DFT results

## cubic NbBaO3 (space group P23)
DFT (r2SCAN) results
mass per unit volume: 6.05 g/cm3
energy relative to competing phases: 191 meV atom⁻¹
cohesion energy: 6.32 eV/atom
total DOS at the Fermi energy: 0.20 per eV per atom

## NiSc6N4 (space group I4/mmm)
DFT (r2SCAN) results
mass per unit volume: 4.40 g/cm3
energy relative to competing phases: 18 meV atom⁻¹
cohesion energy: 6.03 eV/atom
total DOS at the Fermi energy: 0.25 per eV per atom

## trigonal Nb2Sc (space group P-3m1)
DFT (r2SCAN) results
mass per unit volume: 6.56 g/cm3
energy relative to competing phases: 125 meV atom⁻¹
cohesion energy: 5.51 eV/atom
total DOS at the Fermi energy: 1.26 per eV per atom

## orthorhombic AlCu2Ni2Ca (space group Cmmm)
DFT (r2SCAN) results
mass per unit volume: 5.88 g/cm3
energy relative to competing phases: 41 meV atom⁻¹
cohesion energy: 4.06 eV/atom
total DOS at the Fermi energy: 0.40 per eV per atom

## monoclinic BiCs2Sb (space group P21/c)
r²SCAN+rVV10 results
mass per unit volume: 5.20 g/cm3
energy relative to competing phases: 2 meV atom⁻¹
cohesion energy: 2.30 eV/atom

## orthorhombic InKSb4 (space group Pnma)
DFT (r2SCAN) results
mass per unit volume: 4.94 g/cm3
energy relative to competing phases: -19 meV atom⁻¹
cohesion energy: 2.55 eV/atom

## cubic CeBa6O8 (space group Fm-3m)
DFT (r2SCAN) results
mass per unit volume: 5.57 g/cm3
energy relative to competing phases: 21 meV atom⁻¹
cohesion energy: 5.56 eV/atom

## orthorhombic Cu2GeTe2S (space group Imm2)
DFT (r2SCAN) results
mass per unit volume: 5.67 g/cm3
energy relative to competing phases: 57 meV atom⁻¹
cohesion energy: 3.36 eV/atom
total DOS at the Fermi energy: 0.22 per eV per atom

## orthorhombic RuTiYO6 (space group Pna21)
DFT (r2SCAN) results
mass per unit volume: 5.41 g/cm3
energy relative to competing phases: -21 meV atom⁻¹
cohesion energy: 6.24 eV/atom

## Ca3IrO6 (space group R-3)
DFT (r2SCAN) results
mass per unit volume: 4.91 g/cm3
energy relative to competing phases: -48 meV atom⁻¹
cohesion energy: 5.41 eV/atom

## orthorhombic RhNaGeO4 (space group Pmmn)
DFT (r2SCAN) results
mass per unit volume: 5.15 g/cm3
energy relative to competing phases: -7 meV atom⁻¹
cohesion energy: 4.67 eV/atom

## trigonal Ir3HfTe2 (space group P-3m1)
r²SCAN+D4 results
mass per unit volume: 13.99 g/cm3
energy relative to competing phases: 589 meV atom⁻¹
total DOS at the Fermi energy: 0.53 per eV per atom

## monoclinic Hf2MgN3 (space group C2/m)
DFT (r2SCAN) results
mass per unit volume: 10.42 g/cm3
energy relative to competing phases: 29 meV atom⁻¹
cohesion energy: 6.55 eV/atom
total DOS at the Fermi energy: 0.21 per eV per atom

## rhombohedral Ti7Na6O14 (space group R-3)
DFT (r2SCAN) results
mass per unit volume: 3.93 g/cm3
energy relative to competing phases: -5 meV atom⁻¹
cohesion energy: 5.73 eV/atom

## orthorhombic Ac2Te3S2 (space group Cmcm)
DFT (r2SCAN) results
mass per unit volume: 7.00 g/cm3
energy relative to competing phases: 23 meV atom⁻¹
cohesion energy: 4.52 eV/atom
total DOS at the Fermi energy: 0.16 per eV per atom

## cubic GaRu2Sc (space group Fm-3m)
DFT (r2SCAN) results
mass per unit volume: 8.89 g/cm3
cohesion energy: 5.32 eV/atom
total DOS at the Fermi energy: 1.128 per eV per atom

## tetragonal AuZnPS4 (space group I-4)
r²SCAN+rVV10 results
mass per unit volume: 4.72 g/cm3
cohesion energy: 3.40 eV/atom

## NaHg8 (space group P6/mmm)
DFT (r2SCAN) results
mass per unit volume: 11.68 g/cm3
energy relative to competing phases: 27 meV atom⁻¹
cohesion energy: 0.61 eV/atom
total DOS at the Fermi energy: 0.31 per eV per atom

## ZrPdSb (space group Pnma)
DFT (r2SCAN) results
mass per unit volume: 8.97 g/cm3
cohesion energy: 4.92 eV/atom
total DOS at the Fermi energy: 0.41 per eV per atom

## hexagonal V3Bi2Cs3O12 (space group P63)
DFT (r2SCAN) results
mass per unit volume: 4.85 g/cm3
energy relative to competing phases: 39 meV atom⁻¹
cohesion energy: 4.95 eV/atom

## orthorhombic tungsten aluminum boride (WAlB) (space group Cmcm)
r²SCAN+rVV10 results
mass per unit volume: 10.69 g/cm3
energy relative to competing phases: -19 meV atom⁻¹
cohesion energy: 6.47 eV/atom
total DOS at the Fermi energy: 0.19 per eV per atom

## tetragonal MgTl2F4 (space group I4/mmm)
rev-vdW-DF2 results
mass per unit volume: 7.28 g/cm3
energy relative to competing phases: -7 meV atom⁻¹

## rhombohedral SnGeO3 (space group R-3)
r²SCAN+rVV10 results
mass per unit volume: 5.44 g/cm3
energy relative to competing phases: 22 meV atom⁻¹
cohesion energy: 4.94 eV/atom

## orthorhombic Fe6GeTe6S2 (space group C222)
DFT (r2SCAN) results
mass per unit volume: 5.25 g/cm3
energy relative to competing phases: 18 meV atom⁻¹
cohesion energy: 3.64 eV/atom

## tetragonal Bi2In (space group P4/nmm)
DFT (r2SCAN) results
mass per unit volume: 9.20 g/cm3
energy relative to competing phases: 114 meV atom⁻¹
cohesion energy: 2.26 eV/atom
total DOS at the Fermi energy: 0.63 per eV per atom

## triclinic Nb2Li6O7 (space group P-1)
r²SCAN+rVV10 results
mass per unit volume: 3.86 g/cm3
energy relative to competing phases: 72 meV atom⁻¹
cohesion energy: 5.33 eV/atom

## trigonal beryllium selenate (BeSeO4) (space group P3121)
r²SCAN+rVV10 results
mass per unit volume: 3.71 g/cm3
energy relative to competing phases: -57 meV atom⁻¹
cohesion energy: 4.46 eV/atom

## trigonal Ta5Se8 (space group P-3m1)
optB86b-vdW results
mass per unit volume: 9.42 g/cm3
energy relative to competing phases: 144 meV atom⁻¹
total DOS at the Fermi energy: 0.62 per eV per atom

## tetragonal AgCuLi4Sb2 (space group P-4m2)
r²SCAN+rVV10 results
mass per unit volume: 5.53 g/cm3
energy relative to competing phases: 22 meV atom⁻¹
cohesion energy: 2.90 eV/atom

## CuBe2AlO4 (space group P-3m1)
r²SCAN+U results
mass per unit volume: 4.31 g/cm3
energy relative to competing phases: 2 meV atom⁻¹

## hexagonal SnNi3 (space group P63/mmc)
OFR2 results
mass per unit volume: 9.83 g/cm3
total DOS at the Fermi energy: 0.53 per eV per atom

## monoclinic SnMgCu2PbTe4 (space group Cm)
r²SCAN+rVV10 results
mass per unit volume: 6.60 g/cm3
cohesion energy: 3.30 eV/atom